Computed values

Within r²SCAN, Zn2GePbAs4 [Fmm2] is found to have a mean atomic volume of 24 Å³ per atom.
zinc metagermanate (ZnGeO3) [Pnma] was studied in HSE, where its computed minimum direct band gap equals 4.003 eV.
Within r²SCAN, a neutral Nb-on-Ta antisite in TaNbRu5Co [P4/mmm] (32-atom cell, from the pure elements) is found to have an E_form of 0.2 eV.
Ga(Al) (12-fold site) in CaRhAl5 [P4/mmm] (1 in 20) was studied in PBEsol+DMFT, where its largest local d moment surviving at long times in the paramagnet equals 0.022 μ_B and its instantaneous d-shell moment (maximum over sites) equals 1.094 μ_B.